Calculated properties

Sn2Sb2SeTe4 (Cm, no. 8), (010) surface plane, film 6.1 angstroms in thickness by GGA-PBEsol -> γ_surf 0.2 J m⁻²
Si2CGe (Cm, no. 8), (010) surface plane, film 3.4 angstroms in thickness by GGA-PBE -> γ_surf 0.7 J m⁻²
PtSeTe (P3m1), (11-20) surface, 3.9 Å film by GGA-PBE -> γ_surf 0.4 J m⁻²
GeS (R3m, no. 160), (11-20) surface plane, film 9.4 angstroms in thickness by GGA-PBE -> γ_surf 0.2 J m⁻²
BiIn (P4/nmm, no. 129), (100) surface plane, film 9.8 angstroms in thickness by LDA -> γ_surf 0.6 J m⁻²
MoTi (Cmmm, no. 65), (100) surface plane, film 6.3 angstroms in thickness by LDA (remark: doubtful: it includes the strain energy of another functional's geometry) -> γ_surf 2.9 J m⁻²
MoW2Ge2Si4 (Imm2, no. 44), (010) surface plane, film 14.7 angstroms in thickness by r²SCAN (remark: doubtful: it includes the strain energy of another functional's geometry) -> γ_surf 2.4 J m⁻²
Ga3P2As (I-4m2, no. 119), (100) surface plane, film 5.8 angstroms in thickness by PET-OMat-S (machine-learned potential) -> γ_surf 0.7 J m⁻²
Cd5SSe2Te2 (R3m, no. 160), (11-20) surface plane, film 4.5 angstroms in thickness by PW91 (remark: doubtful: it includes the strain energy of another functional's geometry) -> γ_surf 0.2 J m⁻²
AlNbO4 (Pbcn), (010) surface, 5.6 Å film by revPBE (remark: doubtful: it includes the strain energy of another functional's geometry) -> γ_surf 0.6 J m⁻²
α-Zr, (10-11) surface plane, film 19.7 angstroms in thickness by PET-MAD-S 1.6 (machine-learned potential) -> γ_surf 1.8 J m⁻² [experiment: Zr (α (hcp), P63/mmc): mean surface energy = 1.9 J/m²]
half-Heusler SnCuMg, (110) surface plane, film 10.9 angstroms in thickness by PET-OMAD-S (machine-learned potential) -> γ_surf 0.9 J m⁻²
ZnCdTe2 (Pmn21, no. 31), (100) surface plane, film 6.8 angstroms in thickness by PET-MAD-S 1.6+D3(BJ) (machine-learned potential) -> γ_surf 0.4 J m⁻²
In4GaAs2Sb3 (R3m), (11-20) surface, 6.7 Å film by r²SCAN (remark: doubtful: it includes the strain energy of another functional's geometry) -> γ_surf 0.5 J m⁻²
CaSeO3 (Pnma, no. 62), (110) surface plane, film 7.8 angstroms in thickness by GGA-PBE -> γ_surf 0.4 J m⁻²
Al2Si2O7 (C2/c), (001) surface, 13.2 Å film by GGA-PBEsol -> γ_surf 1.5 J m⁻²